[PBEsol+DMFT] zirconium titanium cobalt germanide (Zr₃TiCo₄Ge₄) [#6]: largest local d moment surviving at long times in the paramagnet = 0.220 μ_B, largest instantaneous d-electron local moment = 1.618 μ_B, quasiparticle mass renormalisation = 1.301